tetragonal IrNb8 (I4/mmm, #139) was studied in PBEsol, where its cell volume per atom equals 17 Å³ per atom.

Within r2SCAN, trigonal PdLiCsF6 (P312, #149) is found to have a minimum optical phonon frequency ω_min at the Γ point (imaginary modes negative) of 48.16 cm^-1.

tetragonal FeMnS2 (P-4m2, #115) was studied in rVV10+SOC, where its D(E) averaged from about 0.2 eV below to about 0.2 eV above EF equals 1.160 states/eV per atom, its largest local magnetic moment (spin contribution) equals 0.978 μ_B and its highest atom-resolved orbital moment mL in absolute value equals 0.025 μ_B.

cubic CuAgLaCa (F-43m, #216) was studied in HSE06, where its calculated band gap Eg equals 0.0 eV.

orthorhombic NiB (Pnma, #62) was studied in PBEsol, where its D(E) averaged from about 0.2 eV below to about 0.2 eV above EF equals 0.396 states/eV per atom and its ΔE relative to Cmcm equals 4.44 meV atom⁻¹.

Within PBEsol, trigonal Al3NP2 (P3m1, #156) (-3% biaxial strain parallel to (0001)) (remark: without LO-TO splitting) is found to have a highest phonon wavenumber at q = 0 (without LO–TO splitting) of 665 cm^-1.

MgCdSSe (P3m1) (+3% biaxial strain in the (0001) plane) was studied in PBEsol, where its cell volume per atom equals 26 Å³ per atom.

Within r2SCAN, triclinic AlInHg2I4 (P1, #1) (+1.5% biaxial strain parallel to (001)) is found to have a calculated minimum vertical band gap of 2.373 eV.